Calculated properties

MACE-MPA-0 (machine-learned potential) predicts that WAl6O12 (R-3) has a bulk modulus of 211 GPa.